Calculated properties

Formula  Case  Method  Remark  O 1s core-level binding energy shift relative to the O average in the defect-free film [eV]
InGaZnO4 (amorphous, quench rate = 270 K/ps)  O atom (of a hydroxyl; neighbours Zn at 2.09 Å (which has 4 O), In at 2.28 Å (6 O), In at 2.52 Å (6 O); H at 0.977 Å; 0.98 Å from the defect) at interstitial H (charge +1; as a hydroxyl; nearest metals Zn at 2.4 Å, Zn at 2.6 Å, In at 2.7 Å, Ga at 3.0 Å and In at 3.0 Å)  HSE06 ΔSCF on r²SCAN geometries  a learned potential made the glass; includes a lasting rearrangement of the glass; without the cell's charged background, about 0.2 eV higher per unit of positive charge  0.84